DFT results

- barium osmium cobalt oxide BaOsCoO6 (#149), (11-20)-oriented surface, film thickness 10.2 Å: PBEsol ionization energy 5.40 eV
- K2BC3N3 (#43), Ge_N center (5-fold site), 1 out of 12: optB88-vdW (remark: doubtful: it includes the strain energy of another functional's geometry) ΔE_sub 3.77 eV
- Ba2IrAl (R3m): PBEsol cell volume per atom 35.3 Å³/atom
- Y2O2Cl5 (#65): rMS-RPBEl cell volume per atom 28.7 Å³/atom
- ZrPtPd2 intermetallic (#123): HSE06 (remark: doubtful: the average over energy may be far from the value at the Fermi level itself, and can even change the other way) near-Fermi-level density of states (DOS, window half-width ≈ 0.4 eV) 0.326 states/eV per atom
- molybdenum vanadium telluride MoVTe4 (#164): rVV10 (remark: doubtful: the moment doesn't fit the electron count, so bands are partly filled on this k-mesh) maximum local spin moment 1.032 Bohr magnetons
- IrSiTe(001) surface (#14), film thickness 8.7 Å: HSE12s calculated bandgap energy 0.00 eV
- Pt2AuCuPd4 intermetallic (#139): r2SCAN near-Fermi-level density of states (DOS, window half-width ≈ 0.4 eV) 1.007 states/eV per atom
- HgZn3S3Se (#160), V_Se^{0} center (next to 4 Zn), 48-atom supercell, referenced to the pure elements: r2SCAN E_f 3.89 eV
- Al2PSb (I-42d), (110) surface, 4.1 Å film: BEEF-vdW calculated bandgap energy 1.96 eV
- MgTe (Cmc21): HSE06 calculated bandgap energy 3.30 eV; vs experiment: MgTe (zincblende, F-43m): band gap = 3.4 eV (direct, low temperature)
- TiNbMoCo (Imm2), (100) surface, 9.6 Å film: MACE-MPA-0 (machine-learned potential) surface energy 2.40 J/m2
- Hf3Zr3FeBi2 intermetallic (#189): HSE06 near-Fermi-level density of states (DOS, window half-width ≈ 0.4 eV) 0.582 states/eV per atom, isotropic shear modulus μ (Hill approximation) 68.31 GPa, Hill-averaged Young's modulus 172.1 GPa, elastic constant C11 198.8 GPa, elastic constant C12 89.03 GPa, elastic constant C13 78.02 GPa
- BaSrGe2 (Pmc21): r2SCAN+D3(BJ)-ATM near-Fermi-level density of states (DOS, window half-width ≈ 0.2 eV) 0.269 states/eV per atom
- MgYSn2 intermetallic (#139), (100)-oriented surface, film thickness 6.8 Å: LDA near-Fermi-level density of states (DOS, window half-width ≈ 0.2 eV) 0.489 states/eV per atom
- TaMn intermetallic, (110) slab, thickness ~13 Å, Co replacing the outermost Mn atoms: PBEsol work function Φ 4.41 eV
- barium copper sulfide BaCu3S3 (#148), Ba_i^{0} center, 28-site supercell: optPBE-vdW near-Fermi-level density of states (DOS, window half-width ≈ 0.4 eV) 0.436 states/eV per atom
- V2Pd3 intermetallic (#63), (110)-oriented surface, film thickness 8.9 Å: r2SCAN work function Φ 4.00 eV
- cadmium mercury sulfide Cd4HgS5 (#44): r2SCAN cell volume per atom 25.6 Å³/atom
- TiFeCuAl (F-43m), (110) surface, 16.6 Å film: PBEsol calculated bandgap energy 0.00 eV
- Zr2AgAl2 (P4/mbm), (100) surface, 13.2 Å film: PBEsol near-Fermi-level density of states (DOS, window half-width ≈ 0.2 eV) 0.677 states/eV per atom
- In7P3As4 (R3), Sn substituting for As (site 2 of 2), 1 in 8: LDA (remark: doubtful) total spin moment per cell 0.015 Bohr magnetons, maximum local spin moment 0.004 Bohr magnetons
- titanium tantalum vanadium carbide Ti3Ta3V2C4 (#156), Hf_Ta center (site 2 of 3), 1 out of 12: PBEsol ΔE_sub -0.06 eV
- Sr2Pt3Sn intermetallic (#166), Na_Sr center, 1 out of 8: MS2 near-Fermi-level density of states (DOS, window half-width ≈ 0.4 eV) 0.426 states/eV per atom